DFT results

| crystal | space group | case | method | remark | result |
|---|---|---|---|---|---|
| loss of one H atom from adsorbed CHF₂ to the Rh(111) surface, leaving CF₂* and H* | - | - | optB88-vdW//rev-vdW-DF2 | not checked against measurements | ΔE of reaction with adsorbates at infinite separation -0.27 eV |
| diamond cubic Si | - | interstitial Cd (Cdᵢ), total spin moment of 1 μB in the +1 charge state and 0 μB in the 0 charge state, with a metastable structure in the +1 charge state | r2SCAN | one charge is never the lowest (negative U); one charge would lose its carrier to a band | configuration-coordinate difference ΔQ between the q = +1 and q = 0 equilibrium geometries 15.20 amu^½ Å; maximum ionic displacement between the +1 and 0 charge states 1.37 Å |
| alpha-Al2O3 | R-3c | Mn on Al's site, charge -1, 5 unpaired electrons, no free-carrier scattering, 1e20 defects/cm³, averaged over directions | r²SCAN + T-matrix and Boltzmann transport | this method missed its lab check on dopants that give free carriers; the defect's scattering is probably a little low; leaves out scattering by the defect's spin or reorientation | κL at 200 K 55.7 W/m·K; κL at 400 K 23.3 W/m·K; κL at 600 K 15.5 W/m·K |
| C11b MoSi2(110) / about 5 Å of melt-quenched TaN / C11b MoSi2(110) junction | - | ground state among 3 small samples only, first-named layer at the bottom, close-packed rows parallel across the stack | r²SCAN + Landauer transport | this method missed its lab check on sharp joins of pure metals; a learned potential made the glass; sensitive to the cell, as the crystal has few channels | specific resistance (resistance × area) 25.2 fΩ m²; electron reflection coefficient R (mean) 74.2 %; area-normalized Landauer conductance 0.02946 ×10¹⁵ S/m² |